Crystal; Symmetry; Case; Method; Result
Pd2Sn4Sb; R-3m; neutral Sn-on-Sb antisite, 28-atom cell; HSE06; near-Fermi-level density of states (DOS, window half-width ≈ 0.4 eV) 0.391 states/eV per atom
MgLa2YCo; P4/mmm; neutral Co-on-La antisite, 30-atom cell; HSE06; "near-Fermi-level density of states (DOS, window half-width ≈ 0.4 eV) 0.872 states/eV per atom; electron spin polarization in an energy window around EF 4.37 %; total magnetic moment per cell 0.260 μB; maximum spin magnetic moment on a single atom 2.311 μB"
Co4NiCu; P3m1; Fe dopant on a Co site (site 4 of 8), 4.17% Fe; r2SCAN; "near-Fermi-level density of states (DOS, window half-width ≈ 0.4 eV) 0.743 states/eV per atom; electron spin polarization in an energy window around EF -63.45 %; total magnetic moment per cell 47.42 μB; maximum spin magnetic moment on a single atom 2.837 μB"
Mg2Si; P4/nmm; neutral O interstitial, 24-atom cell; rSCAN; near-Fermi-level density of states (DOS, window half-width ≈ 0.4 eV) 0.201 states/eV per atom
Fe2CoPd9; P4/mmm; -; r2SCAN+rVV10; "near-Fermi-level density of states (DOS, window half-width ≈ 0.4 eV) 0.761 states/eV per atom; electron spin polarization in an energy window around EF -45.37 %; maximum spin magnetic moment on a single atom 3.566 μB"
NbW3S7Se; P3m1; -; LDA; near-Fermi-level density of states (DOS, window half-width ≈ 0.4 eV) 0.209 states/eV per atom
Ca2AgIn5; I4/mmm; neutral H interstitial defect, 32-atom cell; PBEsol; near-Fermi-level density of states (DOS, window half-width ≈ 0.4 eV) 0.440 states/eV per atom
ScZrRuGa; P4mm; -; HSE06; near-Fermi-level density of states (DOS, window half-width ≈ 0.4 eV) 0.237 states/eV per atom